According to PET-MAD-S 1.6 (machine-learned potential), a neutral Si interstitial in SnSi3Ge4 [P3m1] (32-atom cell, from the pure elements) has a formation energy of 3.10 eV.
According to PBE, the (100) surface of ZrMoTe8 [P422] (6.6 Å film) has a surface energy of 0.13 J/m².
According to HSE06@PBE, AlGaSb$_{2}$ [No. 160] has a theoretical band gap of 0.89 eV.
At the RPBE level, Si$_{4}$Ge$_{3}$C [No. 215] (remark: doubtful: it includes the strain energy of another functional's geometry) shows a formation energy of 0.23 eV per atom.
At the WC level, TiTaMo2Si8 [C222] shows a density of states within about 0.4 eV of the Fermi level of 0.371 states/eV per atom.
At the MS2 level, the (010) surface of CsRbSiBrI5 [Imm2] (7.9 Å film) (remark: doubtful: it includes the strain energy of another functional's geometry) shows a surface energy of 0.08 J/m².
According to SevenNet-0 (machine-learned potential), Zn$_{6}$CdMgO$_{8}$ [No. 8] has a bulk modulus of 125 GPa.
At the PW91 level, the (101) surface of SrFe2As2 [I4/mmm] (11.1 Å film) (remark: doubtful: it includes the strain energy of another functional's geometry) shows a surface energy of 1.22 J/m².
At the r²SCAN level, CdIn2S4 [Fd-3m] shows a formation energy of -0.81 eV per atom.
According to MACE-MPA-0+D3(BJ) (machine-learned potential), a (10$\bar{1}$0)-oriented surface of hexagonal ZnTe [No. 186] (t$_{film}$ = 11.1 Å) has a surface energy of 0.37 J/m². Experimentally, ZnTe (F-43m) has a surface energy of 0.56 J/m² ((110) face, fracture energy, fracture experiments).
At the PBEsol level, a neutral In-on-Al antisite (site 1 of 2) in InAl3P4 [I-42m] (32-atom cell) shows a mean outward shift of the defect site's first shell of neighbours of 0.133 Å and a largest shift of a host atom of 0.135 Å.
At the LDA level, Co$_{3}$Ti$_{3}$SiGe$_{2}$ [No. 174] shows a density of states within about 0.4 eV of the Fermi level of 0.794 states/eV per atom and a largest spin moment on one atom of 0.000 μB.